InGaZnO₄ (amorphous), In atom (bonded to 5 O; 3.96 Å from the defect) at an O vacancy (charge 0; the missing O was bonded to 2 In, 1 Ga and 1 Zn; nearest metals In at 2.1 Å, Zn at 2.2 Å, In at 2.3 Å, Ga at 2.4 Å and Zn at 3.3 Å) by HSE06 on r²SCAN geometries (remark: such values missed their lab check, which had only other elements; a learned potential made the glass) => quadrupole coupling C_Q of ¹¹⁵In -197 MHz
In₂O₃ (amorphous), In atom (bonded to 4 O and 2 H; to 6 O without the defect; 1.84 Å from the defect) at an O vacancy holding two H (charge 0; as two H on metals; the missing O was bonded to 4 In; nearest metals In at 1.8 Å, In at 2.4 Å, In at 2.5 Å, In at 3.1 Å and In at 3.7 Å) by r2SCAN meta-GGA (remark: such values missed their lab check, which had only other elements; a learned potential made the glass) => quadrupole coupling C_Q of ¹¹⁵In -236 MHz, field-gradient asymmetry η 0.82